Ag3FrS2 (P-3m1) was studied in HLE17, where its median energy of the optical transitions equals 5.793 eV.

Within rVV10, Cl substituting for S (next to 1 Nb and 2 Ta) in TaNb2WS8 (Pmm2) (1 in 16) is found to have a substitution energy of -0.78 eV.

Within HISS, the (010) face of AuCaScTe3 (P21/m) (film 10.3 angstroms in thickness) is found to have an electron affinity of 4.02 eV.

Within PET-OMat-S (machine-learned potential), Au3CuTi2 (P4mm) is found to have a volume of 16.3 Å³ per atom.